{"compound": "tetragonal TmScRh2Te2", "space_group": "P-4m2", "system": "element: Te", "method": "r2SCAN+rVV10, harmonic", "1D u_rms(Te) at 298 K (r2SCAN+rVV10) [Å]": 0.068}
{"compound": "ScHf3Zr2CuTe2", "space_group": "Pnma", "method": "r2SCAN+rVV10, harmonic", "1D u_rms(Te) at 298 K (r2SCAN+rVV10) [Å]": 0.079}
{"compound": "ScZr5CuTe2", "space_group": "Amm2", "system": "element: Te", "method": "r2SCAN+rVV10, harmonic", "1D u_rms(Te) at 298 K (r2SCAN+rVV10) [Å]": 0.069}